## hexagonal-diamond Ge (space group P63/mmc), +3% shear strain between [0001] and [1-100]
DFT (r2SCAN) results
mean nearest-neighbour distance: 2.444 Å
d_min(Ge–first shell): 2.442 Å
maximum distance from Ge to its first-shell neighbors: 2.468 Å

## beta-tin monosulfide (space group Cmcm), (001) biaxial strain, ε∥ = +3%, ε⊥ = 0
hybrid DFT (HSE06) results
mean nearest-neighbour distance: 2.549 Å
d_min(Sn–first shell): 2.549 Å
maximum distance from Sn to its first-shell neighbors: 2.944 Å

## FeGe₂SeTe₂ (space group C2/m)
DFT (PBEsol) results
remark: doubtful: the cell's symmetry or starting geometry may have kept it from a lower structure
mean nearest-neighbour distance: 2.711 Å

## Zr₄NiPt₃Ge₄ (space group Pm), ε = +3% along [010], all other strain components zero
DFT (r2SCAN) results
mean nearest-neighbour distance: 2.614 Å
d_min(Pt–first shell): 2.540 Å
maximum distance from Pt to its first-shell neighbors: 3.188 Å